DFT results

[rev-vdW-DF2] hydroxylated α-cristobalite SiO2(101) (single silanols, 4.9 OH/nm²), band of the Mo-O stretch of OH bonded to Mo (one mode per cell) at the reacting site before the step O-MoCl3(OH)* + H2O → O-MoCl2(OH)2* + HCl (earlier: MoCl5 binds at O-H and loses Cl as HCl, then H2O replaces the grafted group's Cl with OH, releasing HCl), 1.6 nm² per periodic cell (remark: such values missed their lab check in r2SCAN+rVV10; less sure, as it couples to atoms that were held): band position (harmonic approximation) = 703 1/cm